Simulation summary

MACE-MPA-0 (machine-learned potential) predicts that TlK4CuO2S [P4/mmm] (remark: without LO-TO splitting) has a top zone-centre optical mode of 599 cm^-1.
DFT (PBEsol) predicts that Au2CuSn [R3m, #160] (biaxial ε∥ = -1.5%, (10-10) plane) (remark: without LO-TO splitting) has a top zone-centre optical mode of 191 cm^-1.